Formula	Symmetry	Case	Method	Remark	Result
(010) 180° domain wall in orthorhombic Pca21 HfO2	-	+2% biaxial strain across the polar axis, wall with polar layers in register and the tetragonal pattern reversed (locally Pbca)	r2SCAN+rVV10	not checked against measurements	calculated band-gap energy (of a single domain, on the supercell's k-mesh) 4.98 eV; calculated band-gap energy (with the walls, on the supercell's k-mesh) 4.83 eV; valence-band edge shift with respect to the single domain 0.00 eV; CBM relative to the single-domain CBM -0.16 eV
bare RuAl(110) surface	-	O atom (bonded to C, and to Al of the surface; accepting an H bond from O) of intact adsorbed acetylacetone (enol), surface coverage 1.00 nm⁻²	r2SCAN on r2SCAN+rVV10 geometries	-	Q_Bader of O (ground state) -1.33 e; final-state Bader charge of O, including the core-hole charge -0.82 e; extra electrons in the adsorbate's Bader volumes with the core hole relative to the ground state (overestimate of charge transfer) 0.61
(101) face of alpha-cristobalite SiO2 carrying 4.9 hydroxyls per square nanometre as single silanols	-	C atom (in a molecule with no bond to the surface; bonded to 2 H, N and C) of intact adsorbed (3-aminopropyl)triethoxysilane, surface coverage 0.61 nm⁻²	r2SCAN on r2SCAN+rVV10 geometries	-	Q_Bader of C (ground state) 0.38 e; final-state Bader charge of C, including the core-hole charge -0.73 e; extra electrons in the adsorbate's Bader volumes with the core hole relative to the ground state (overestimate of charge transfer) 0.07
dissociation of adsorbed Ta(CH3)4Cl into adsorbed Ta(CH3)3Cl and CH3 on the Al-terminated Al3Ta(110) surface	-	-	r2SCAN+rVV10//rev-vdW-DF2	the same calculation in rev-vdW-DF2 missed its lab check; the barrier may be too low, as DFT didn't follow the whole path	activation energy from the adsorbed reactant 0.05 eV
Mo(110) (clean surface)	-	surface Mo atom (bonded to 10 Mo, and to O of the adsorbate; 0.1 Å above the adsorbate-free surface's top heavy atom; one of 3 alike) beside reacted CO2 (split into O (on Mo) and CO (on Mo)), surface coverage 0.89 nm⁻²	RPBE ΔSCF on r2SCAN+rVV10 geometries	other products may be lower	Mo 3d5/2 core-level binding energy (CLBE, Fermi-level reference, aligned to one measured peak) 227.98 eV; Mo 3d5/2 core-level shift with respect to the substrate line 0.08 eV
arsenic–rubidium neutral-atom pair in isolation	-	Φ = V/VC, with VC the bare-nucleus Coulomb repulsion, lowest electronic state found	scalar-relativistic r2SCAN	not checked against measurements	Coulomb screening function at an internuclear distance of 1.3 Å 0.00348; Coulomb screening function at an internuclear distance of 1.4 Å 0.00253; Coulomb screening function at an internuclear distance of 1.5 Å 0.00183; Coulomb screening function at an internuclear distance of 1.6 Å 0.00132; Coulomb screening function at an internuclear distance of 1.8 Å 0.000688; Coulomb screening function at an internuclear distance of 2 Å 0.000359
clean (110) surface of InP	-	reaction Al(CH3)3(g) → Al(CH3)2* + CH3* (dissociative adsorption; Al(CH3)2 goes to the P atom and CH3 to the In atom) at two bonded surface atoms (bare In and bare P), simulation box cross-sectional area: 1.47 nm2	r2SCAN+rVV10	charges from the smooth valence density	Bader atomic charge on the reacting P centre at the saddle point -1.31 e; Bader atomic charge on the reacting In centre at the saddle point 0.98 e; Bader atomic charge on the reacting Al centre at the saddle point 2.21 e; Bader atomic charge on the reacting C centre at the saddle point -0.37 e
H-covered Ge(001)-2×1	-	reaction H* + H* → H2(g) (recombinative desorption) at the two atoms of one dimer (Ge-H and Si-H), slab model with a 2.56 nm² lateral cell	transition-state theory on rev-vdW-DF2//r2SCAN+rVV10	r2SCAN+rVV10 missed its lab check on barriers; a higher saddle may lie on the way; other bonds change too; the surface rearranged as it relaxed	log10[k(300 °C)/s⁻¹] -3.1; log10[k(400 °C)/s⁻¹] -0.6; log10[k(500 °C)/s⁻¹] 1.2
GaN	-	Ru-on-Ga substitution (RuGa), ground-state configuration in each charge state	HSE06 hybrid DFT	the spin is unsure; not checked against measurements	ΔE_form at ε_vol = -1.5% (hydrostatic), q = -1, EF at VBM 135 meV; ΔE_form at ε_vol = +1.5% (hydrostatic), q = -1, EF at VBM -132 meV; formation enthalpy change of the defect in charge state -1 with -2% equibiaxial strain in the (001) plane, Fermi energy at the valence-band edge 161 meV; formation enthalpy change of the defect in charge state -1 with +2% equibiaxial strain in the (001) plane, Fermi energy at the valence-band edge -355 meV; ΔE_form (-1% strain, uniaxial stress ∥ [100], q = -1, EF at VBM, most stable orientation) -18 meV; ΔE_form (+1% strain, uniaxial stress ∥ [100], q = -1, EF at VBM, most stable orientation) -79 meV
D513 Ni2Al3(11-20) / 7 atomic planes of Ta-terminated rock-salt TaN(111) / D513 Ni2Al3(11-20) junction	-	bottom-to-top order, commensurate at 4:16:4 surface unit cells, ≤2.1% strain, close-packed directions aligned	r2SCAN meta-GGA	an idealized interface	interlayer distance between the lower Ni2Al3 and TaN 2.19 Å; shortest Al-N contact at the bottom TaN-on-Ni2Al3 interface 3.53 Å; shortest Al-Ta contact at the bottom TaN-on-Ni2Al3 interface 2.64 Å; shortest Ni-N contact at the bottom TaN-on-Ni2Al3 interface 3.32 Å; shortest Ni-Ta contact at the bottom TaN-on-Ni2Al3 interface 2.51 Å
the aqueous cleavage of the Si-O bond of Si(CH3)(OH)2-OSiH3 (a cluster model of a low-k organosilicate) by water (helped by NH3)	-	3 further explicit waters, etchant at 1 mol/L, associative path	ωB97M-V/SMD//B3LYP-D4	this method missed its lab check	Gibbs free energy of the reactant complex relative to the separated reactants at 25 °C 19.3 kJ/mol; Gibbs energy of activation for TS1 measured from the separated reactants (Si-O formation and H transfer, 25 °C) 63.5 kJ/mol; Gibbs free energy of the intermediate (adduct) relative to the separated reactants at 25 °C 61.6 kJ/mol; Gibbs free energy of TS2 (Si–O bond cleavage) relative to the separated reactants at 25 °C 69.8 kJ/mol; relative free energy of the product complex (PC) at 25 °C, with the sum of the isolated reactants set to zero 28.0 kJ/mol
InGaZnO4 in a low-density amorphous state at 5.53 g/cm³	-	O atom (bonded to 3 Ga at 1.84 to 2.06 Å), defect-free, melt-quenched sample 5	r2SCAN with semicore states	such values missed their lab check; a learned potential made the glass	¹⁷O NMR quadrupolar coupling parameter C_Q 4.79 MHz
3C-SiC	-	Au interstitial (Au_i), charge state +1	HSE06 hybrid DFT	from a small supercell, whose images affect the defect strongly	Au–C interatomic distance (2 closest C neighbours) 2.05 Å; radial force constant kr between Au and each of its 2 nearest C neighbours 14.6 eV/Å²; distance between Au and its nearest Si neighbour 2.25 Å; Au–Si stretching force constant for the nearest Si atom 11.9 eV/Å²; d(Au–C) for the 3rd–4th nearest C atoms 2.37 Å; k_stretch(Au–C) for the 3rd–4th nearest C 3.2 eV/Å²
inward diffusion of H at the Si-terminated CoSi2(111) surface	-	the most weakly bound atom of an adsorbed layer of 10.1 H atoms/nm² (5 per cell), with the others left on the surface, from its most stable site on the surface to that up to 2.58 Å deep	r2SCAN+rVV10 on rescaled rev-vdW-DF2 geometries	not checked against measurements; the thin clean slab is slightly more stable with its upper planes slid; the saddle leads to a state with another adatom moved	overall activation energy (no ZPE) 1.91 eV
gas-phase reaction IrCp(chd) + H2 → IrH(chd) + CpH	-	chd: 1,3-cyclohexadiene	transition-state theory on r2SCAN-D4//PBE0-D3(BJ)	not checked against measurements; the saddle lies below the separated products; oxidative addition wasn't searched	lg(k′/s⁻¹) at 200 °C and 100 Pa coreactant partial pressure, pseudo-first-order -15.3; lg(k′/s⁻¹) at 300 °C and 100 Pa coreactant partial pressure, pseudo-first-order -10.8; lg(k′/s⁻¹) at 400 °C and 100 Pa coreactant partial pressure, pseudo-first-order -7.7
indium zinc oxide (amorphous, 2 In per 1 Zn)	-	O atom (bonded to 2 In and 2 Zn at 1.89 to 2.19 Å), defect-free, melt-quenched sample 2	r2SCAN with semicore states	such values missed their lab check; a learned potential made the glass	¹⁷O NMR quadrupolar coupling parameter C_Q 2.50 MHz
Ga-I	-	r²SCAN geometry, a < c < b setting	LAK	-	ballistic conductance per unit area across the (111) plane 0.397 ×10¹⁵ S/m²
aniline adsorbed on bare Si(100), with buckled dimers (p(2×2))	-	0.85 intact molecules per nm²	r2SCAN+rVV10	-	E_def(surface) 0.80 eV; deformation energy of the adsorbate 2.54 eV; interaction energy (E_int) of the distorted fragments, adsorbate and surface -5.46 eV; nonlocal correlation contribution to the adsorption energy (dispersion) -0.43 eV
a 5-atom Ni cluster on monolayer WS2	-	lowest form found, unreacted with the surface	DFT (PBEsol)	the same calculation in r2SCAN+rVV10 missed its lab check	Eb = [n E_adatom/slab − E_cluster/slab − (n − 1) E_slab]/n 0.16 eV; energy cost of splitting off one atom as an isolated adatom 0.27 eV; energy per atom relative to the bulk metal 1.50 eV; energy released per atom on forming the adsorbed cluster from free gas-phase atoms (positive if exothermic) 3.96 eV; E_frag (3 + 2 atoms, fragments adsorbed) 0.35 eV
half-Heusler BiNiMg	F-43m, no. 216	-	r2SCAN with spin–orbit coupling + Boltzmann transport	the same calculation in r2SCAN missed its lab check	phonon-limited electrical resistivity at 295 K 11.8 uOhm cm; phonon-limited electrical resistivity at 373 K 15.2 uOhm cm; phonon-limited electrical resistivity at 673 K 28.0 uOhm cm
eighth intermediate in the aqueous cleavage of the Si-O bond of Si(NH2)2(OH)-OSiH3 (a cluster model of silicon oxynitride) by water (helped by H3PO4)	-	3 further explicit waters, etchant at 1 mol/L, associative path; at this point: adduct	B3LYP-D4/C-PCM	-	interatomic distance r(Si-O) for the bond to the departing group 1.922 Å
gaseous SiF(NCO)	-	name: fluoro(isocyanato)silicon	ωB97M-V without VV10//ωB97X-D3(BJ)	not checked against measurements	isotropic static electronic polarizability 7.57 Å3
anatase cell of 8 TiO2 units with 4 In and 4 Ta occupying Ti positions	-	lowest-energy configuration found, relaxed to zero stress, space group P2/c	DD-PBE0 on r2SCAN+rVV10 geometries	not checked against measurements	calculated band-gap energy 5.87 eV
bare Co(0001) slab	-	tricarbonyl(trimethylenemethane)ruthenium adsorbed on a full inhibitor layer of (dimethylamino)trimethylsilane (bound by SiMe3(NMe2) → SiC5H14N* + ½ H2; 2.0 per nm²), less one molecule per cell,, 1.47 nm² of surface per supercell	r2SCAN+rVV10	not checked against measurements	molecular adsorption energy, E(surface + molecule) − E(surface) − E(molecule) -3.13 eV